DFT results

crystal & symmetry & system & theory & remark & formation energy per atom [eV per atom] \\
\hline
InPd2Zr & P4/mmm & - & HSE06 & - & -0.78 \\
LaSrO4 & C2/m & C2/m ordered phase, 64% dissimilar pairs & N12 & doubtful: it includes the strain energy of another functional's geometry & -2.28 \\
TiPtGeSi & P4mm & - & rSCAN & - & -0.43 \\
TiMn2Al & P4/mmm & - & WC & - & -0.32 \\
NiRh2Sr2 & Immm & - & LDA & doubtful: it includes the strain energy of another functional's geometry & -0.16 \\
ZnCdO2 & I-42d & - & r²SCAN & - & -1.41 \\
Zr5WZn2 & I4/mmm & - & r²SCAN & - & -0.06 \\
Au3Ba6Sb2As & C2/c & - & r²SCAN & - & -1.12 \\